crystal	space group	system	theory	density of states within about 0.4 eV of the Fermi level [states/eV per atom]
triclinic ordered Sn0.5Ge0.4375Si0.0625	No. 1	Pb_Sn defect (site 3 of 8), 1 out of 16	r²SCAN	0.103